First-principles data

formula	space group	theory	remark	bulk modulus [GPa]
NbZr2Sb	Ama2, no. 40	SevenNet-0 (machine-learned potential)	-	123
chalcopyrite CuBSe2	I-42d	PET-OMAD-S (machine-learned potential)	-	96
InIrMn2	F-43m, no. 216	PET-OMat-S (machine-learned potential)	not the ground state	186
CdSrO2	R-3m, no. 166	r2SCAN	-	116
Cd2RbBO3BrCl	R3, no. 146	SevenNet-l3i5 (machine-learned potential)	-	20
BaBi	P-6m2	PBEsol	-	28
CdMg2Se2Te	Cmc21	PET-OMAD-S+D3(BJ) (machine-learned potential)	-	46
GaZrSc	P4/nmm, no. 129	HSE06	-	84